compound & symmetry & case & functional & remark & result \\
\hline
Cu11Au7Si2 & C2/m & (100) surface & RPBE & on (100), next to Au and Cu & RPBE energy barrier for dissociative chemisorption of O$_{2}$(g) 0.87 eV; RPBE transition-state energy for O$_{2}$ dissociation 0.87 eV; E$_{ads}$(dissociated O$_{2}$, adjacent fragments, RPBE) 0.06 eV \\
monoclinic Co$_{5}$Pt$_{2}$ (112) surface & C2/m, No. 12 & - & RPBE & on (112), nearest to Co & RPBE energy barrier for dissociative chemisorption of O$_{2}$(g) 0.06 eV \\
Cu3AsTe4 & I-42m & (102) surface & RPBE & on (102), next to Cu and Te & RPBE energy barrier for dissociative chemisorption of O$_{2}$(g) 0.80 eV \\
Pt3CuAg2 & P-3m1 & (0001) surface & RPBE & on the Pt side of (0001), next to Pt & RPBE energy barrier for dissociative chemisorption of O$_{2}$(g) 1.09 eV; RPBE transition-state energy for O$_{2}$ dissociation 1.09 eV; E$_{ads}$(dissociated O$_{2}$, adjacent fragments, RPBE) -0.64 eV \\
trigonal Ni$_{2}$RuPt$_{4}$Ag$_{2}$ (0001) surface & P$\bar{3}$m1, No. 164 & - & RPBE & on (0001), next to Ag & RPBE energy barrier for dissociative chemisorption of O$_{2}$(g) 1.42 eV; RPBE transition-state energy for O$_{2}$ dissociation 1.42 eV; E$_{ads}$(dissociated O$_{2}$, adjacent fragments, RPBE) 1.34 eV \\
CsRbAg2PdTe3 & P21/m & (001) surface & RPBE & on (001), next to Cs and Te & RPBE energy barrier for dissociative chemisorption of O$_{2}$(g) 0.35 eV; dissociation barrier of adsorbed O$_{2}$ (RPBE) 0.68 eV; RPBE transition-state energy for O$_{2}$ dissociation 0.35 eV; E$_{ads}$(dissociated O$_{2}$, adjacent fragments, RPBE) -2.03 eV \\
Pd9Au2Hg2InSb2 & Cmmm & (010) surface & RPBE & on (010), nearest to Au & RPBE energy barrier for dissociative chemisorption of O$_{2}$(g) 1.41 eV; RPBE transition-state energy for O$_{2}$ dissociation 1.41 eV; E$_{ads}$(dissociated O$_{2}$, adjacent fragments, RPBE) 0.87 eV \\